Q: What does r²SCAN give for F diffusing interstitially in Ti (titanium) (P6_3/mmc) (highest-energy TS for 3D migration, F neighbors: 4 Ti)?
A: The shortest fluorine-titanium distance is 1.99 Å, the separation of the fluorine atom from the closest ideal F-neighboring titanium lattice site is 1.66 Å and the jump length of F is 2.05 Å.

Q: What does r²SCAN give for the V_Ti–F complex in TiAl (titanium aluminide) (P4/mmm) (4-fold Ti-coordinated F, one Al atom transferred from the Al to the Ti sublattice) (remark: run without spin, though r2SCAN would give the crystal moments)?
A: The shortest fluorine-titanium distance is 2.14 Å and the distance from F to the nearest ideal Al lattice site (vacant) is 1.24 Å.

Q: What does r²SCAN give for the V_Ti–F complex in TiN (titanium nitride) (Fm-3m) (F adjacent to 3 Ti and 4 N)?
A: The shortest fluorine-titanium distance is 2.09 Å, the shortest fluorine-nitrogen distance is 2.10 Å and the distance from F to the nearest ideal Ti lattice site (vacant) is 1.03 Å.

Task: estimate the r²SCAN result for an interstitial F atom (F_i) in Ti2N (dititanium nitride) (P4_2/mnm) (ground-state configuration, F adjacent to 6 Ti and 2 N).
Answer: shortest fluorine-titanium distance 2.06 Å, shortest fluorine-nitrogen distance 2.51 Å and separation of the fluorine atom from the closest ideal F-neighboring titanium lattice site 1.78 Å